Calculated properties

C49 HfGe2, absolute temperature 600 K / DFT-r2SCAN / 3rd-order/2nd-order force ratio in percent for thermal displacements with classical statistics: 21 / Γ_4ph as a percentage of Γ_total for heat-carrying phonons: 14 / tunnelling contribution as a percentage of thermal conductivity: 3
Bi2Ge3Te6 (R3m), absolute temperature 300 K / r2SCAN+rVV10 / 3rd-order/2nd-order force ratio in percent for thermal displacements with classical statistics: 21 / Γ_4ph as a percentage of Γ_total for heat-carrying phonons: 12 / tunnelling contribution as a percentage of thermal conductivity: 9